With PBEsol, we obtain for LiNbO3-type zinc metastannate (R3c) a ΔE relative to C2/m of -36.58 meV/atom.
Calculations on tetragonal bismuth (P4/nmm) with MACE-MPA-0 (machine-learned potential) (remark: doubtful) yield a ΔE relative to C2/m of 0.44 meV/atom.
Calculations on tetragonal Li2FeCoO4 (I-4m2) with AM05 (remark: doubtful: it includes the strain energy of another functional's geometry) yield a ΔE relative to C2/m of 35.00 meV/atom.
With revPBE, we obtain for MgZnO2 (P3m1) (remark: doubtful: it includes the strain energy of another functional's geometry) a ΔE relative to C2/m of -62.21 meV/atom.
Calculations on y-YDS with PBEsol yield a ΔE relative to C2/m of 11.74 meV/atom.
Calculations on orthorhombic indium vanadate (Cmcm) with TPSS (remark: doubtful: it includes the strain energy of another functional's geometry) yield a ΔE relative to C2/m of -20.75 meV/atom.
Calculations on AuIn3 (I4/mmm) with r2SCAN (remark: doubtful: it includes the strain energy of another functional's geometry) yield a ΔE relative to C2/m of 98.04 meV/atom.
With r2SCAN, we obtain for geikielite (magnesium metatitanate) (R-3) a ΔE relative to C2/m of -87.19 meV/atom.
With PET-OMAD-S (machine-learned potential), we obtain for cubic bismuth monoiodide (Pm-3m) (remark: doubtful: it includes the strain energy of another functional's geometry) a ΔE relative to C2/m of 458.0 meV/atom.
With r2SCAN, we obtain for tetragonal TiNbN2 (P4/mmm) (remark: doubtful: it includes the strain energy of another functional's geometry) a ΔE relative to C2/m of 27.19 meV/atom.
Calculations on CuAu-ordered GaAlN2 (P-4m2) with WC (remark: doubtful: it includes the strain energy of another functional's geometry) yield a ΔE relative to C2/m of -165.9 meV/atom.
Calculations on hexagonal InSn (P6_3/mmc) with MACE-MPA-0 (machine-learned potential) (remark: doubtful) yield a ΔE relative to C2/m of 79.50 meV/atom.
With PBE, we obtain for rhombohedral cadmium metastannate a ΔE relative to C2/m of -85.20 meV/atom.
Calculations on MgAg2 (P63/mmc) with PBEsol (remark: doubtful: it includes the strain energy of another functional's geometry) yield a ΔE relative to C2/m of 38.48 meV/atom.
Calculations on cubic silicon (Ia-3) with LDA yield a ΔE relative to C2/m of 56.02 meV/atom.
Calculations on hexagonal AlSn (P-6m2) with PBE+D3(BJ) (remark: doubtful) yield a ΔE relative to C2/m of 78.20 meV/atom.
Calculations on NiFe (Pm-3m) with PBEsol (remark: doubtful: it includes the strain energy of another functional's geometry) yield a ΔE relative to C2/m of 103.7 meV/atom.
Calculations on TiO (Fm-3m) with LDA (remark: doubtful: it includes the strain energy of another functional's geometry) yield a ΔE relative to C2/m of 170.9 meV/atom.
Calculations on monoclinic hafnium dioxide with BLYP (remark: doubtful: it includes the strain energy of another functional's geometry) yield a ΔE relative to C2/m of -5.49 meV/atom.
Calculations on rutile-type zirconium oxide with MACE-MPA-0 (machine-learned potential) yield a ΔE relative to C2/m of -4.07 meV/atom.